Computed values

Task: estimate the r2SCAN result for rhombohedral GdGa$_{3}$O$_{6}$ (R3) (-1.2% uniaxial strain along [0001]).
Answer: atomic volume 10.6 Å3/atom